DFT results

* Ga2AlSb3 in P3m1, trigonal: PET-MAD-S 1.6 (machine-learned potential) compression modulus 50 GPa
* ScTaFe3Pt3 in P-4m2, tetragonal, biaxial ε_∥ = +2%, (001) plane: AM05 near-Fermi-level density of states (DOS, window half-width ≈ 0.2 eV) 0.690 states/eV per atom, spin polarization around the Fermi energy -86.25 %, maximum local spin moment 2.176 μB
* RuOS in Pmn2_1, orthorhombic, biaxial ε_∥ = -1.6%, (001) plane: DFT-PBEsol calculated band gap E_g 1.19 eV
* Fe6Pd7In13 in R-3: DFT-PBE atomic volume 17.9 Å³/atom
* HfPtS2Se2 in Pm, monoclinic, shear strain of +6.75% between the [010] and [100] directions: DFT-PBEsol (remark: doubtful: the gap is so narrow that the bands may be inverted) m_e* 0.51 m_0
* Al3V3N8 in P-6, hexagonal, shear strain of +1.5% between the [1-100] and [0001] directions: DFT (LDA) average distance from each atom to its closest neighbor 1.767 angstrom, shortest bond length from N to its first coordination sphere 1.721 angstrom, longest N–X distance (X = first-shell neighbor) 1.911 angstrom
* Sr2Zr2P3Cl3 in Amm2, at 1 GPa: PET-OMAD-S (machine-learned potential) atomic volume 23.0 Å³/atom
* YNbO4 in P2/c, monoclinic, input structure in space group P2/c: DFT-PBEsol formation enthalpy -3.30 eV atom⁻¹